{"compound": "AgPdGa", "space_group": "P-6m2", "system": "on the lattice of MgPdGa", "method": "DFT (PBEsol)", "near-Fermi-level density of states (DOS, window half-width ≈ 0.2 eV) [states/eV per atom]": 0.351, "mean magnitude of the group velocity on the Fermi surface [10⁵ m/s]": 8.844, "orientationally averaged unscreened plasma frequency [eV]": 7.331, "in-plane Drude plasma frequency [eV]": 7.976, "unscreened plasma frequency along c [eV]": 5.829, "⟨ρλ⟩ (orientational average) [10⁻¹⁶ Ω m²]": 9.421}